First-principles data

With LDA, we obtain for the Lu-Au-Ag compound LuAuAg [I4mm] a density of states within about 0.2 eV of the Fermi level of 0.322 states/eV per atom and a mean Fermi velocity of 6.852 10⁵ m/s.
With r²SCAN, we obtain for WCrSi3C5 [P3m1] a density of states within about 0.2 eV of the Fermi level of 0.233 states/eV per atom, a spin polarisation near the Fermi level of -7.38 % and a largest spin moment on one atom of 2.256 μB.
With r²SCAN, we obtain for the Sr-Cd-Bi compound SrCd₅Bi₄ [P3̄m1] (+0.5% axial strain in the [112̄0] direction) a mean transverse strain of -0.186 %.
Calculations on NbAu2Co [P4/mmm] with LDA (remark: doubtful: it includes the strain energy of another functional's geometry) yield an energy of formation of 0.18 eV per atom.